First-principles data

Compound & Symmetry & Case & Theory & Remark & Result \\
\hline
amorphous oxide of In and Zn in the atomic ratio 5:1 & - & O atom (bonded to 3 In and 1 Zn at 1.96 to 2.22 Å), defect-free, quenched sample 3 & LAK on r2SCAN geometries & such values missed their lab check; a learned potential made the glass & ¹⁷O quadrupolar coupling constant C_Q -2.03 MHz \\
Hf & P63/mmc & B migration by the interstitial mechanism, in the fastest direction, within the (001) plane & PBEsol + harmonic transition-state theory on rescaled r2SCAN geometries and vibrations & the same calculation in r2SCAN missed its lab check on diffusivities & log₁₀ D (D in m²/s) at 100 °C -31.3; log₁₀ D (D in m²/s) at 400 °C -19.8; log₁₀ D (D in m²/s) at 800 °C -14.5; apparent activation energy of the diffusion coefficient at 400 °C 1.91 eV; log10 D0 (D0 in m²/s, T = 400 °C) -5.6 \\
4H-SiC & P63mc & vanadium (V, which isn't a vacancy) on Si's site, in its lowest form at each charge & HSE06 & not checked against measurements & lowest eigenvalue of the elastic dipole tensor in charge state +1, with the Fermi level at the VBM (positive for lattice expansion) -0.7 eV; P2 (principal elastic dipole components ordered P1 ≤ P2 ≤ P3, positive = expansive), q = +1, EF = E_VBM 4.5 eV; highest principal component of the elastic dipole tensor, P_max (charge state +1, Fermi level at the valence band maximum, positive for expansion of the host) 4.5 eV \\
fluorine-terminated (101) surface of α-cristobalite SiO₂ with 4.9 F atoms/nm² & - & N atom (bonded to 2 H and N) of intact adsorbed N2H4, coverage 0.61 per nm² & r2SCAN+rVV10 & - & min. N-H bond distance 1.01 angstrom; d_max(N–H) 1.02 angstrom; nitrogen–nitrogen bond length 1.44 angstrom; height h above the top non-H atom of the adsorbate-free slab 0.4 angstrom \\